Simulation summary

| formula | space group | system | method | plasma energy in r2SCAN, with any correction for spin-orbit coupling [eV] |
|---|---|---|---|---|
| tetragonal zirconium silicon telluride | P4/nmm, #129 | spin-orbit: if heavy | the bands' velocities (r²SCAN, with PBEsol's spin-orbit correction) | 2.94 |
| rhombohedral ZrHf2B2C2 | R3m, #160 | spin-orbit: if heavy | the bands' velocities (r²SCAN, with PBEsol's spin-orbit correction) | 3.99 |
| TaMoCN | Pmm2 | spin-orbit: if heavy | the bands' velocities (r²SCAN, with PBEsol's spin-orbit correction) | 2.21 |
| Zr2WN2 | P4/nmm | spin-orbit: if heavy | the bands' velocities (r²SCAN, with PBEsol's spin-orbit correction) | 5.32 |
| trigonal LuNa2S2 | P-3m1, #164 | spin-orbit: if heavy | the bands' velocities (r²SCAN, with PBEsol's spin-orbit correction) | 2.44 |
| tetragonal BiTh2Te | P4/mmm, #123 | spin-orbit: if heavy | the bands' velocities (r²SCAN, with PBEsol's spin-orbit correction) | 3.66 |
| cubic Au7Li | Fm-3m, #225 | spin-orbit: if heavy | the bands' velocities (r²SCAN, with PBEsol's spin-orbit correction) | 7.05 |
| tetragonal Mo2Ta | I4/mmm, #139 | spin-orbit: if heavy | the bands' velocities (r²SCAN, with PBEsol's spin-orbit correction) | 6.75 |